Simulation summary

Compound  Space group  Functional  Remark  Result
NbPd3(112) (I4/mmm) on top of C(110) (Fd-3m), coincidence cell 2  -  r²SCAN+rVV10  -  shortest interatomic distance across the interface 2.09 angstrom
CaZn2As2(10-11) (P-3m1) on top of InP(110) (F-43m), coincidence cell 3  -  r²SCAN+rVV10  -  interfacial work of separation 0.537 J/m²; shortest interatomic distance across the interface 2.36 angstrom; dipole potential step across the interface -0.642 eV
Pb2OClF(001) (Cmme) on top of BaMg2P2(10-11) (P-3m1)  -  r²SCAN+rVV10  -  interfacial work of separation 0.648 J/m²; shortest interatomic distance across the interface 1.91 angstrom; dipole potential step across the interface 0.525 eV
AlGaAs2(100) (P-4m2) [zincblende (110)]/AlInP2(100) (P-4m2) [zincblende (110)] interface  -  r²SCAN+rVV10 with HSE06 band edges  -  ΔEv (AlGaAs2 relative to AlInP2) 0.447 eV; ΔEc (AlGaAs2 relative to AlInP2) 0.0101 eV
TiN(100) (Fm-3m) on top of CaPtF6(01-12) (R-3)  -  r²SCAN+rVV10  -  shortest interatomic distance across the interface 1.85 angstrom; dipole potential step across the interface -3.59 eV
CoAl(110) (Pm-3m) on top of HfN(100) (Fm-3m), coincidence cell 2  -  r²SCAN+rVV10  -  interfacial work of separation 2.70 J/m²; shortest interatomic distance across the interface 2.05 angstrom; ΔΦ (CoAl relative to HfN) 2.80 eV
P63/mmc Zr(10-10) on P63mc GaN(10-10)  -  r²SCAN+rVV10  this method failed a lab check: work of separation  interfacial work of separation 3.97 J/m²
P-3m1 Ba3MgNb2O9(0001) on P63mc ZnO(11-20)  -  r²SCAN+rVV10 with HSE06 band edges  -  ΔEv (Ba3MgNb2O9 relative to ZnO) -0.228 eV; ΔEc (Ba3MgNb2O9 relative to ZnO) 1.51 eV
Cmcm ScSi(001) on Pm-3m RbHgF3(110), fit 2  -  r²SCAN+rVV10  -  shortest interatomic distance across the interface 1.80 angstrom; dipole potential step across the interface -1.52 eV
Dy3FeGe3  C2/m, #12  r²SCAN+rVV10  4f moments left out  net magnetization 0.00 μB/atom
MgB2(0001) (P6/mmm) on top of Na2O(110) (Fm-3m), coincidence cell 4  -  r²SCAN+rVV10  this method failed a lab check: work of separation  interfacial work of separation 2.34 J/m²
NiB(110) (Cmcm) on top of K3Sb(0001) (P63/mmc), coincidence cell 3  -  r²SCAN+rVV10  this method failed a lab check: work of separation  interfacial work of separation 0.928 J/m²
Ca3VN3(010) (Cmcm)/Sm2O2S(0001) (P-3m1) interface  -  r²SCAN+rVV10 with HSE06 band edges  4f levels left out  ΔEv (Ca3VN3 relative to Sm2O2S) 1.58 eV; ΔEc (Ca3VN3 relative to Sm2O2S) -0.450 eV
HfB2(10-11) (P6/mmm) on top of KZnF3(100) (Pm-3m)  -  r²SCAN+rVV10  -  shortest interatomic distance across the interface 2.06 angstrom; dipole potential step across the interface 0.113 eV
Fm-3m ScB12(110) on R-3 BiI3(01-12)  -  r²SCAN+rVV10 with HSE06 band edges  this method failed a lab check: a barrier's change between two metals on one substrate  Schottky barrier height for electrons 0.767 eV; Schottky barrier height for holes 1.23 eV
NbB2 on GaP(110)  -  r²SCAN with HSE06 band edges  this method failed a lab check: a barrier's change between two contacts on one III–V crystal; this method failed a lab check: a barrier's change between two nitrides or other such compounds on Si or Ge  Schottky barrier height for electrons 1.16 eV; Schottky barrier height for holes 1.07 eV